second intermediate in Sn–O bond cleavage of Sn(OH)₃-OSn(OH)₃ (SnO₂ cluster model) by H₃PO₄ in water, 3 further explicit waters, etchant at 1 mol/L, a path on which the metal first binds the new group; at this point: with the bond whole and a new group other than water on the metal; ωB97M-V/SMD//B3LYP-D4; bond order (Wiberg) of the Sn–O linkage to the departing fragment: 0.44; net atomic charge of the tin centre from intrinsic atomic orbitals: 1.98 e; IAO charge q(O) of the leaving atom: -0.85 e
second intermediate in the aqueous cleavage of the Sn-O bond of Sn(OH)3-OSn(OH)2CH3 (a cluster model of a tin-oxo resist) by HF, 3 further explicit waters, etchant at 1 mol/L, a path on which the metal first binds the new group; at this point: with the bond whole and a new group other than water on the metal; ωB97M-V/SMD//B3LYP-D4; bond order (Wiberg) of the Sn–O linkage to the departing fragment: 0.34; net atomic charge of the tin centre from intrinsic atomic orbitals: 1.99 e; IAO charge q(O) of the leaving atom: -0.85 e; WBI(Sn–F, new bond): 0.46
the intermediate in the aqueous cleavage of the Sn-O bond of Sn(OH)3-OSn(OH)3 (a cluster model of SnO2) by HF, 1 further explicit water, etchant at 1 mol/L, a path on which the metal first binds the new group; at this point: with the bond whole and a new group other than water on the metal; ωB97M-V/SMD//B3LYP-D4; bond order (Wiberg) of the Sn–O linkage to the departing fragment: 0.40; net atomic charge of the tin centre from intrinsic atomic orbitals: 2.05 e; IAO charge q(O) of the leaving atom: -0.86 e; WBI(Sn–F, new bond): 0.48
third transition state in the aqueous cleavage of the Sn-O bond of Sn(OH)3-OSi(OH)3 (a cluster model of a silicate of Sn) by HCl, 3 further explicit waters, etchant at 1 mol/L, its parts already together, a path on which the metal first binds the new group; at this point: Sn-O breaks; ωB97M-V/SMD//B3LYP-D4; bond order (Wiberg) of the Sn–O linkage to the departing fragment: 0.05; net atomic charge of the tin centre from intrinsic atomic orbitals: 1.84 e; IAO charge q(O) of the leaving atom: -0.90 e
first intermediate in the aqueous cleavage of the Sn-O bond of Sn(OH)3-OSi(OH)3 (a cluster model of a silicate of Sn) by HF2⁻, 3 further explicit waters, etchant at 1 mol/L, a path on which the metal first binds the new group; at this point: with the bond whole and a new group other than water on the metal; ωB97M-V/SMD//B3LYP-D4; bond order (Wiberg) of the Sn–O linkage to the departing fragment: 0.55; net atomic charge of the tin centre from intrinsic atomic orbitals: 2.00 e; IAO charge q(O) of the leaving atom: -1.05 e; WBI(Sn–F, new bond): 0.47
the second intermediate in the aqueous cleavage of the Sn-O bond of Sn(OH)3-OSn(OH)3 (a cluster model of SnO2) by HF2⁻, 3 further explicit waters, etchant at 1 mol/L, a path on which the metal first binds the new group; at this point: with the bond whole and a new group other than water on the metal; ωB97M-V/SMD//B3LYP-D4; bond order (Wiberg) of the Sn–O linkage to the departing fragment: 0.44; net atomic charge of the tin centre from intrinsic atomic orbitals: 2.02 e; IAO charge q(O) of the leaving atom: -0.87 e
transition state in the aqueous cleavage of the Sn-O bond of Sn(OH)3-OSn(OH)3 (a cluster model of SnO2) by water, 3 further explicit waters, in pure water, hydrolysis; at this point: Sn-O breaks; ωB97M-V/SMD//B3LYP-D4; bond order (Wiberg) of the Sn–O linkage to the departing fragment: 0.03; net atomic charge of the tin centre from intrinsic atomic orbitals: 1.98 e; IAO charge q(O) of the leaving atom: -0.92 e
second intermediate in the aqueous cleavage of the Sn-O bond of Sn(CH3)(OH)2-OSn(OH)2CH3 (a cluster model of a tin-oxo resist) by H2PO4⁻, 3 further explicit waters, etchant at 1 mol/L, a path on which the metal first binds the new group; at this point: with the bond whole and a new group other than water on the metal; ωB97M-V/SMD//B3LYP-D4; bond order (Wiberg) of the Sn–O linkage to the departing fragment: 0.48; net atomic charge of the tin centre from intrinsic atomic orbitals: 1.85 e; IAO charge q(O) of the leaving atom: -0.86 e
intermediate in the aqueous cleavage of the Sn-O bond of Sn(OH)3-OGa(OH)2(H2O) (a cluster model of an oxide of In, Ga, Zn or Sn, such as IGZO or ITO) by HF2⁻, 3 further explicit waters, etchant at 1 mol/L, a path on which the metal first binds the new group; at this point: with the bond whole and a new group other than water on the metal; ωB97M-V/SMD//B3LYP-D4; bond order (Wiberg) of the Sn–O linkage to the departing fragment: 0.37; net atomic charge of the tin centre from intrinsic atomic orbitals: 1.99 e; IAO charge q(O) of the leaving atom: -0.85 e; WBI(Sn–F, new bond): 0.45
first intermediate in the aqueous cleavage of the Sn-O bond of Sn(OH)3-OZn(OH)(H2O)2 (a cluster model of an oxide of In, Ga, Zn or Sn, such as IGZO or ITO) by H2O2 (keeping its O-O bond), 3 further explicit waters, etchant at 1 mol/L, a path on which the metal first binds the new group; at this point: with the bond whole and a new group other than water on the metal; ωB97M-V/SMD//B3LYP-D4; bond order (Wiberg) of the Sn–O linkage to the departing fragment: 0.42; net atomic charge of the tin centre from intrinsic atomic orbitals: 1.91 e; IAO charge q(O) of the leaving atom: -0.99 e